We ran r2SCAN on TiMoIr₆ (space group P4/mmm) and found that its field gradient Vzz (Ti) is -0.21 ×10²¹ V/m², its field gradient's asymmetry (Ti) is 0.00, its quadrupole coupling size (Ti) is 1.24 MHz, its highest NQR line (Ti) is 0.266 MHz, its field gradient Vzz (Mo) is 0.70 ×10²¹ V/m² and its field gradient's asymmetry (Mo) is 0.00.